DFT results

When HF on hydroxylated monoclinic ZrO2(001) with 7.5 bridging OH per nm² (coverage 0.93 per nm², intact) is calculated with r2SCAN+rVV10 (remark: at best metastable, as a reacted form is lower in r2SCAN+rVV10), the minimum F-Zr distance between adsorbate F and surface Zr is 2.43 angstrom, the F-H(ads)···O hydrogen bond length (shortest, H···O) is 1.51 angstrom and the largest Δd(F-H) on adsorption is 0.078 angstrom.